Cr2W(100) surface (I4/mmm), non-spin-polarized; r²SCAN; γ_surf 3.85 J/m^2